Simulation summary

Crystal & Case & Functional & Remark & Result \\
\hline
gaseous Ta(CH3)3Br2 & - & ωB97X-D3(BJ) & - & net dipole moment 0.23 D \\
Pca2_1 ZrO₂(001) ferroelectric capacitor with Si-terminated WSi₂(001) electrodes under short-circuit boundary conditions & 8 cation planes thick, tetragonal WSi2 strained to fit the film, abrupt single-domain model, polarization counted from cubic fluorite, polarized from bottom to top, with one O moved from the film's outermost layer into the electrode at the bottom interface, one per 53 Å², neutral cell, planes counted from the interface that the polarization points away from & r2SCAN+rVV10 & not checked against measurements & DOS at the Fermi level in cation layer 1 0.049 per eV per cation; DOS at the Fermi level in cation layer 2 0.0017 per eV per cation; DOS at the Fermi level in cation layer 3 0.00013 per eV per cation; DOS at the Fermi level in cation layer 4 1.3e-05 per eV per cation; DOS at the Fermi level in cation layer 5 2.3e-05 per eV per cation; DOS at the Fermi level in cation layer 6 0.00032 per eV per cation \\
hydroxylated α-Al₂O₃(0001) surface (15.3 bridging OH nm⁻²) & reaction O-H* + O-AlBr2* → (O)2AlBr* + HBr (later ligand exchange; following O-H* + AlBr3 → O-AlBr2* + HBr; the grafted Al is bonded to one O and two OH of the surface), 1.37 nm² slab cell & transition-state theory on HSE06-D3(BJ)//r2SCAN+rVV10 & r2SCAN+rVV10 missed its lab check on barriers; the products lie above the transition state & log k (base 10, s⁻¹), 100 °C 7.9; log k (base 10, s⁻¹), 200 °C 8.9; log k (base 10, s⁻¹), 300 °C 9.5; log k (base 10, s⁻¹), 400 °C 10.0 \\
amorphous In-Ga-Zn-O (In:Ga:Zn = 1:3:2) & O atom (bonded to 2 Ga and 1 Zn; 3.55 Å from the defect) at interstitial H (charge +1; as a hydroxyl; nearest metals Ga at 2.4 Å, Zn at 2.6 Å, Ga at 2.7 Å, Ga at 2.9 Å and Zn at 3.0 Å) & r2SCAN meta-GGA & not checked against measurements; a learned potential made the glass; without the cell's charged background, about 0.2 eV higher per unit of positive charge; with the core hole its sign may differ & initial-state O 1s binding energy relative to the average for oxygen in the defect-free film 0.48 eV; O 1s binding energy shift in the initial-state approximation, relative to the same atom without the defect -0.04 eV \\